Within mBEEF, Sc2CrCo9 (P4/mmm, tetragonal) (remark: doubtful: it includes the strain energy of another functional's geometry) is found to have a formation energy of -0.05 eV per atom.
Within DFT (LDA), nickeline (NiAs) (P63/mmc, hexagonal) (+2.25% (0001) biaxial strain) is found to have a computed band gap of 0.00 eV. Experiment gives unstrained NiAs (niccolite, P63/mmc) a band gap of 0 eV (metallic, no gap).
Within DFT (r2SCAN), ZnCdVN3 (Cm, monoclinic) is found to have a volume of 12.8 Å³ per atom.
Within DFT (PBEsol), Ag3InSb2 (Cmcm, orthorhombic) is found to have a formation energy of 0.04 eV per atom.
ZrS2 (P63mc, hexagonal) (+0.5% (0001) biaxial strain) was studied in r2SCAN+rVV10, where its hole mass (harmonic mean over directions) equals 0.846 m_e, its energy relative to the unstrained cell equals 0.551 meV/atom and its mean in-plane stress, positive in tension equals 0.811 GPa.
ordered Zr0.25Ti0.75N (Cmmm, orthorhombic) was studied in DFT (PBEsol), where its volume equals 10.0 Å³ per atom.
Within PET-MAD-S 1.6 (machine-learned potential), CdSn4Se5 (I4/mmm, tetragonal) is found to have a lowest optical phonon at the zone centre (negative if imaginary) of -57.36 cm⁻¹.
Within DFT (PBEsol), FeRh4AuGa2 (P4/mmm) (-3% biaxial strain in the (001) plane) is found to have a density of states within about 0.2 eV of the Fermi level of 0.691 states/eV per atom, a spin polarisation near the Fermi level of 15.77 %, a largest spin moment on one atom of 2.959 μB, a magnetocrystalline anisotropy (positive for an easy axis) of 0.143 meV/atom, a magnetocrystalline anisotropy per volume (positive for an easy axis) of 1.679 MJ/m³ and an orbital moment of the most magnetic element of 0.070 μB.